Formula & Symmetry & Functional & Remark & Formation energy [eV per atom] \\
\hline
monoclinic Al$_4$NP$_2$As & Cm, monoclinic & HSE & - & -0.70 \\
monoclinic Ti$_4$Bi$_2$SbAs$_5$ & Pm, monoclinic & PET-MAD-S 1.6 (machine-learned potential) & - & -0.45 \\
Re2SSeTe2 & R3m & r2SCAN+rVV10 & doubtful: it includes the strain energy of another functional's geometry & -0.01 \\
tetragonal AgAuSn$_4$ & P4/mmm, tetragonal & HSE & - & 0.03 \\
K2BiO3F & I4mm & SevenNet-0 (machine-learned potential) & - & -1.55 \\
monoclinic OsHBr$_6$ & C2/m, monoclinic & mBEEF & doubtful: it includes the strain energy of another functional's geometry & -0.18 \\
monoclinic AuAlSe$_2$ & P2/c, monoclinic & mBEEF & doubtful: it includes the strain energy of another functional's geometry & -0.56 \\
monoclinic PtPdS$_4$ & P2$_1$/c, monoclinic & optB86b-vdW & doubtful: it includes the strain energy of another functional's geometry & -0.40 \\